Computed values

cubic TaCoCu4 [F-43m, #216] was studied in DFT (PBEsol), where its density equals 11.35 g/cm³, its mean distance to the nearest neighbour equals 2.466 Å, its lattice constant a equals 6.613 Å and its mean distance from the Ta site to its 16 nearest neighbours equals 2.773 Å.
Within r2SCAN meta-GGA, tetragonal Hf3Sn2 [P4/mbm, #127] is found to have a density of 11.66 g/cm³, a mean distance to the nearest neighbour of 2.875 Å, a lattice constant a of 7.566 Å, a lattice constant c of 3.845 Å and a mean distance from the Sn site to its 9 nearest neighbours of 2.944 Å.
orthorhombic Ga4Al3Sb3As4 [Imm2, #44] was studied in r2SCAN meta-GGA, where its density equals 4.783 g/cm³, its mean distance to the nearest neighbour equals 2.527 Å, its lattice constant a equals 4.164 Å, its lattice constant b equals 4.166 Å, its lattice constant c equals 41.02 Å and its mean distance from the Sb site to its 4 nearest neighbours equals 2.620 Å.
cubic ScPtCuSn [F-43m, #216] was studied in r2SCAN meta-GGA, where its density equals 10.33 g/cm³, its mean distance to the nearest neighbour equals 2.804 Å, its lattice constant a equals 6.476 Å and its mean distance from the Sn site to its 8 nearest neighbours equals 2.804 Å.